Crystal, Symmetry, Case, Functional, Result
InGa2AlSb4, Pmm2, -, GGA-PBEsol, Voigt–Reuss–Hill shear modulus 27.25 GPa; Hill-averaged Young's modulus 69.17 GPa; νH 0.269; Vickers hardness (empirical model) 4.115 GPa; longitudinal wave speed cL in a polycrystal 4.037 km s⁻¹
ordered Hf0.25Zr0.25Ti0.5O2, Cmm2, "ε_[100] = +1%, uniaxial", GGA-PBEsol, cell volume per atom 11.5 A^3/atom